{"compound": "ordered Mg₀.₅Hg₀.₂₅Cd₀.₂₅S", "space_group": "I4̄2m, no. 121", "system": "self-localized electron", "method": "r²SCAN", "remark": "no self-trapped carrier was found", "stabilisation energy of the self-trapped state [eV]": 0.00}
{"compound": "K2NiF4-type Ca2SiO4", "space_group": "I4/mmm", "system": "self-trapped hole", "method": "r²SCAN", "stabilisation energy of the self-trapped state [eV]": 0.42, "level position above the VBM [eV]": 1.40, "lattice deformation energy [eV]": 0.98, "barrier height for site-to-site hopping [eV]": 0.17}
{"compound": "IrS₂", "space_group": "Pnma, no. 62", "system": "self-localized electron", "method": "r²SCAN", "remark": "no self-trapped carrier was found", "stabilisation energy of the self-trapped state [eV]": 0.00}
{"compound": "Bi2W2O9", "space_group": "Pbcn", "system": "self-trapped electron", "method": "r²SCAN", "stabilisation energy of the self-trapped state [eV]": 0.19, "level position below the CBM [eV]": 0.92, "lattice deformation energy [eV]": 0.73}